Calculated properties

Q: What does optB88-vdW//r²SCAN+rVV10 give for the reaction [CH3O]* + Hf(NMe2)4 → NMe2* + [CH3O]Hf(NMe2)3 (Hf(NMe2)4 = tetrakis(dimethylamido)hafnium) at a full inhibitor layer of trimethoxy(propyl)silane (bound by Si(nPr)(OMe)3 → SiC5H13O2* + CH3O*; 1.3 per nm²) on bare TiSi2 (C54) (001) (1.57 nm² cell) (remark: not checked against measurements; the separated products may be too high; the slab has a lower form)?
A: The reaction energy from the separated reactants to the separated products is 0.37 eV.

Q: What does optB88-vdW//rev-vdW-DF2 give for the opening of the surface-bound cyclo[BBB] ring into an adsorbed BBB chain on the (111) face of rhodium (remark: not checked against measurements)?
A: The reaction energy at infinite separation of the adsorbed species is -0.94 eV.

Task: estimate the optB88-vdW//r²SCAN+rVV10 result for the reaction C4H10N* + H2O → BuNH2 + OH* at a full inhibitor layer of butylamine (bound by BuNH2 → C4H10N* + ½ H2; 2.5 per nm²) on bare ruthenium(0001) (1.57 nm² cell) (remark: r2SCAN+rVV10 missed its lab check on layers' densities and losses).
Answer: reaction energy before product desorption, relative to the separated reactants -0.96 eV, reaction energy from the separated reactants to the separated products 0.32 eV and desorption energy E_des of the gas-phase product 1.29 eV

Task: estimate the r²SCAN+rVV10//rev-vdW-DF2 result for CH3CH2CH2(ads) → CH3CH2CH(ads) + H(ads) on Si-terminated NiSi2(111) (remark: not checked against measurements).
Answer: reaction energy at infinite separation of the adsorbed species 1.01 eV

Q: What does optB88-vdW//r²SCAN+rVV10 give for the reaction C2H5O* + H* → EtOH at a full inhibitor layer of ethanol (bound by EtOH + OH* → C2H5O* + H2O; 3.4 per nm²) on amorphous SiO2 with 4.1 OH per nm² (1.45 nm² cell) (remark: r2SCAN+rVV10 missed its lab check on layers' densities and losses; one patch of a glass that a learned potential made; the slab has a lower form)?
A: The ΔE_r (gaseous product desorbed) is 2.22 eV.

Task: estimate the rev-vdW-DF2 result for the surface reaction CH2CH2CCCHCHC_ads → CHCH2CCCHCHC_ads + H_ads on single-crystal Ir(211) (remark: not checked against measurements).
Answer: reaction energy at infinite separation of the adsorbed species -0.28 eV

Q: What does HSE06-D3(BJ)//r²SCAN+rVV10 give for the reaction Hf(NMe2)4 → HfC8H24N4(H)* (in which the surface's O-H bond parts, with what it took from the surface in brackets; Hf(NMe2)4 = tetrakis(dimethylamido)hafnium) at a full inhibitor layer of butylamine (bound by BuNH2 + OH* → C4H10N* + H2O; 4.2 per nm²), less one molecule per cell, on amorphous HfO2 with 6.7×10¹⁴ OH/cm² (1.19 nm² cell) (remark: not checked against measurements; one patch of a glass that a learned potential made)?
A: The reaction energy before product desorption, relative to the separated reactants is -0.93 eV.

Task: estimate the r²SCAN+rVV10//rev-vdW-DF2 result for the reaction Ir(C2H4)(Cp)* → Ir(Cp)* + C2H4* on Al/Ir-terminated IrAl(110) (remark: this method puts whole depositions too far uphill).
Answer: reaction energy at infinite separation of the adsorbed species -0.42 eV